First-principles data

At the r²SCAN+U level, NpAg3Cs4Br12 [Im-3m, #229] shows an electronic DOS at the Fermi energy of 0.18 per eV per atom. At the r²SCAN+rVV10 level, C7H4INO4 [P2_1/c, #14] shows a mean Bader charge on carbon atoms of 0.25 e, a mean Bader charge on hydrogen atoms of 0.27 e, a mean Bader charge on oxygen atoms of -0.84 e, a mean Bader charge on nitrogen atoms of 0.34 e and a mean Bader charge on iodine atoms of 0.24 e. According to r2SCAN, Sn2SrRa3O6 [P-3m1, #164] has a Bader volume averaged over Ra sites of 29.3 Å³, a Bader volume averaged over Sr sites of 15.2 Å³, a Bader volume averaged over Sn sites of 26.3 Å³ and a Bader volume averaged over O sites of 16.3 Å³. According to r2SCAN, AlW [P4/nmm, #129] has a nearest-neighbour W–W distance of 2.67 Å and a nearest-neighbour Al–Al distance of 2.71 Å. At the r2SCAN level, TaPuO4 [P2/c, #13] shows a m*_h (4° off [101]) of 20 m0 and a m*_h (6° off [10−1]) of 48 m0. According to r2SCAN, SnZr6O2F22 [P6_3mc, #186] has a K of 120 GPa. According to r2SCAN, ZnAuPtMn [I-4m2, #119] has a calculated VBM–CBM gap of 0.00 eV. According to r2SCAN, IrHfSc2 [Cmcm, #63] (remark: metallic, and in good metals electrons carry most of the heat) has a Pugh's ratio B/G of 2.81, a speed of longitudinal sound waves of 3.73 km/s, a shear wave velocity of 1.83 km/s, a Debye velocity of 2.06 km/s, a θ_Debye of 222 K and a κ_min of 0.54 W m⁻¹ K⁻¹. According to r2SCAN, AgYSeS [Cmm2, #35] has an energy above the convex hull of 21 meV atom⁻¹, an atomization energy per atom of 4.61 eV atom⁻¹ and a ρ of 5.51 g cm⁻³. At the r2SCAN level, PbNa4Cl6 [Cmcm, #63] shows an E_f of -1.90 eV atom⁻¹. At the r²SCAN+rVV10 level, SnAs4S7 [P21/m] shows a tin electric field gradient (V_zz) of -7.37 ×10²¹ V/m² and an asymmetry parameter η of the Sn EFG tensor of 0.03. At the HSE06 level, Eu4Sb2O [I4/mmm, #139] shows a calculated bandgap E_g for a single spin orientation of 1.42 eV. At the r2SCAN level, ZnNi3Ca4 [Pmm2, #25] shows a plasma frequency ω_p of 3.07 eV, a √⟨v_F²⟩ of 3.73 ×10⁵ m/s, an interconnect figure of merit ρλ of 22.0 ×10⁻¹⁶ Ω m², a minimum unscreened plasma frequency of 1.94 eV, a maximum plasma frequency of 3.76 eV and a ρλ along the most favorable axis of 13.1 ×10⁻¹⁶ Ω m². According to r2SCAN, Ga2Ni3Hf [P6_3/mmc, #194] has a real part of the dielectric function at 633 nm of 2.8 and a dielectric loss factor ε″ at 633 nm wavelength of 19. At the r²SCAN+U+rVV10 level, MnH2I2 [C2/m] shows an in-plane hole effective mass of 1.3 m0, a m*_DOS,h of 3.7 m0, a valence-band effective DOS at 300 K of 1.8e+20 per cm³, a VB1–VB2 splitting in the spin channel of the VBM of 0.00 eV and an absolute VBM↑–VBM↓ separation of 0.52 eV. At the r2SCAN level, V2Mg4O9 [P-3c1, #165] shows a density of states effective mass for electrons of 13 m0, a conduction-band effective DOS at 300 K of 1.2e+21 per cm³, a splitting between the lowest and second-lowest conduction bands of 0.00 eV, a m_h of 3.0 m0, a m*_DOS,h of 6.0 m0 and a valence-band effective DOS at 300 K of 3.7e+20 per cm³. At the r2SCAN level, Co3CrHf2 [R-3m, #166] shows an average on-site plus induced spin moment μ_s per Cr of 2.08 Bohr magnetons and an average on-site plus induced spin moment μ_s per Co of 1.07 Bohr magnetons. According to r²SCAN + SOC, MoBaON2 [C222_1, #20] has a spin splitting ΔE_VB of 0.00 meV and a CB spin splitting of 0.00 meV. According to r²SCAN + SOC, barium aluminum niobate [R-3m, #166] has a spin splitting ΔE_VB of 0.00 meV, a valence-band spin-splitting coefficient α of 0.00 eV Å, a CB spin splitting of 0.00 meV and a CB spin-splitting coefficient α of 0.00 eV Å. According to r2SCAN, RhMgNaH6 [F-43m, #216] has a bulk modulus B of 54 GPa. At the r²SCAN+rVV10 shifted to the HSE06 gap level, tellurium tetrafluoride [P2_12_12_1, #19] shows a refractive index n_a at 589 nm of 1.66, a n (E ∥ b, λ = 589 nm) of 1.75 and a refractive index n_c at 589 nm of 1.70. At the r2SCAN level, Sn6NiY2 [Cmmm, #65] shows an yttrium electric field gradient (V_zz) of -0.89 ×10²¹ V/m², an asymmetry parameter η of the Y EFG tensor of 0.52, a nickel electric field gradient (V_zz) of -2.47 ×10²¹ V/m², an asymmetry parameter η of the Ni EFG tensor of 0.09, a size of the Ni NMR quadrupolar coupling C_Q of 9.69 MHz and a highest ν_NQR(Ni) of 4.85 MHz. According to HSE06, NaK3Cs2Cl6 [C2/m, #12] has a calculated smallest direct gap of 6.25 eV and a calculated SOC-corrected band gap of 6.23 eV. According to HSE06, Na6OBr4 [R-3c] has a calculated smallest direct gap of 3.19 eV and a calculated SOC-corrected band gap of 3.19 eV. According to r²SCAN+rVV10, Bi2Al2Y5 [Cmce, #64] has an electronic DOS at the Fermi energy of 0.33 per eV per atom. At the r2SCAN level, Al3ZnLa6 [P2_1/m, #11] (remark: metallic, and in good metals electrons carry most of the heat) shows a Pugh's ratio B/G of 2.60, a speed of longitudinal sound waves of 3.23 km/s, a shear wave velocity of 1.63 km/s, a Debye velocity of 1.82 km/s, a θ_Debye of 177 K and a κ_min of 0.38 W m⁻¹ K⁻¹. According to r2SCAN, AlNi5Mn2 [Fmmm, #69] has a Mn 3d partial density of states at the Fermi level per eV per Mn atom of 0.26, a Ni 3d partial density of states at the Fermi level per eV per Ni atom of 0.91 and an Al 3p partial density of states at the Fermi level per eV per Al atom of 0.18. According to r²SCAN+rVV10, the 151Eu Mössbauer spectrum of Bi2Pd2Eu [P4/nmm, #129] has a Eu isomer shift δ (vs. EuF3) of -11.9 mm/s, an eQV_zz(Eu) of 1.97 mm/s, a europium electric field gradient (V_zz) of 1.57 ×10²¹ V/m² and an asymmetry parameter η of the Eu EFG tensor of 0.10. According to r²SCAN+rVV10, cesium arsenic bromide [P-3m1, #164] has a Bader volume averaged over Cs sites of 37.4 Å³, a Bader volume averaged over As sites of 15.9 Å³ and a Bader volume averaged over Br sites of 36.4 Å³. According to r2SCAN, PtCo2Cs2Se4 [Fmmm, #69] has an average on-site plus induced spin moment μ_s per Co of 1.14 Bohr magnetons. At the r2SCAN level, PdCa5 [Pmma, #51] shows an E_f of -0.25 eV atom⁻¹. According to r2SCAN, GaInPd2Ca [P4/nmm, #129] has an interband ε_2 at 3 eV of 5.5 and an interband ε_2 at 5 eV of 4.9.